Within r2SCAN meta-GGA, He(i) in La2Pd7Al12 (P-6) is found to have a change of the cell's net moment with one He atom added of 0.00 μB.